Simulation summary

Calculations on orthorhombic ClGeH$_3$ (Cmc2$_1$, No. 36) with DFT-HSE06 yield a computed band gap of 5.88 eV. With DFT-r2SCAN, we obtain for the (012) surface plane of monoclinic HfOZr (P2$_1$/c, No. 14) a surface energy of 2.11 J/m². With DFT-r2SCAN, we obtain for the (110) surface plane of tetragonal Mo$_5$Ta$_7$ (P4/mmm, No. 123) a work function of 4.70 eV. With r2SCAN+rVV10, we obtain for rhombohedral AlPSZn (R3m, No. 160) a density of 3.25 g/cm³, an energy above competing phases of -8 meV/atom and a cohesive energy of 3.87 eV/atom. Experimentally, B2Mn (P6/mmm) has a work function of 4.14 eV (thermionic constant term, thermionic emission). With DFT-r2SCAN, we obtain for the (11$\bar{2}$2) surface plane of AlB2-type B$_2$Mn a work function of 4.82 eV. Calculations on the (100) surface plane of tetragonal GaO$_4$P (I$\bar{4}$, No. 82) with DFT-r2SCAN yield a surface energy of 1.01 J/m². With r2SCAN+D4, we obtain for rhombohedral S$_2$Sb$_4$Se (R$\bar{3}$m, No. 166) a density of 5.49 g/cm³, an energy above competing phases of 72 meV/atom and a states at Fermi level of 0.03 per eV per atom. With DFT-r2SCAN, we obtain for Ca2Pd2Pb (Fdd2) a net moment of 0.00 μB per atom.